{"formula": "vanadium germanide VGe₃", "sg": "Pm3̄n, #223", "case": "uniaxial strain ∥ [111]: +2.4%", "xc": "MACE-MPA-0 (machine-learned potential)", "volume per atom [Å3/atom]": 15.6}
{"formula": "C5 Ge1 Sn6", "sg": "R3, #146", "xc": "HSE06@PBE", "calculated E_g [eV]": 0.78}